Calculated properties

| Compound | System | Theory | Remark | Result |
|---|---|---|---|---|
| amine-functionalized monoclinic HfO2(001) bearing 3.8 bridging NH2 and 3.8 bridging OH groups per square nanometer | reaction MoF6 → MoF5* + F*, 1.06 nm² cell | r2SCAN+rVV10 | other bonds change too; the slab has a lower form | dTS(Mo–O) of the bond formed in the reaction 1.82 angstrom; dTS(F–Hf) of the bond formed in the reaction 2.50 angstrom; dTS(Mo–F) of the bond cleaved in the reaction 2.03 angstrom; TS imaginary frequency (lower bound) 70 cm^-1; ΔZPE‡ relative to the separated reactants 0.04 eV |
| Si-H-terminated α-cristobalite SiO2(101) (4.9 groups/nm²) | reaction Mo(CO)6 → Mo(CO)5* + CO, 1.63 nm² cell | r2SCAN+rVV10 | the saddle may be that of another motion | dTS(Mo–O) of the bond formed in the reaction 3.01 angstrom; dTS(Mo–C) of the bond cleaved in the reaction 3.28 angstrom; TS imaginary frequency (lower bound) 59 cm^-1; ΔZPE‡ relative to the separated reactants -0.03 eV |
| wurtzite-phase ZnO(0001) hydroxylated to a coverage of 5.6 bridge-bonded OH per nm² | reaction Mo(CO)6 → Mo(CO)5* + CO, 1.08 nm² cell | r2SCAN+rVV10 | the polar slab has an unscreened field | dTS(Mo–O) of the bond formed in the reaction 2.70 angstrom; dTS(Mo–C) of the bond cleaved in the reaction 2.59 angstrom; TS imaginary frequency (lower bound) 177 cm^-1 |